Computed values

## O vacancy near the interface of amorphous Al2O3 on monolayer WSe2, z = 2.5 Å into a-Al2O3 (z = 0 at interface 2), bonding neighbors: 3 Al
HSE06+D3(BJ) results
remark: one site in one model; one charge is only metastable; this method missed its lab check
optical (+1 → 0) transition level above the monolayer WSe2 VBM: 1.33 eV
Franck-Condon shift in the final state of the +1 → 0 charge transition: 1.40 eV
offset ΔQ of the potential energy minima in the configuration coordinate diagram, +1/0: 2.6 amu^½ Å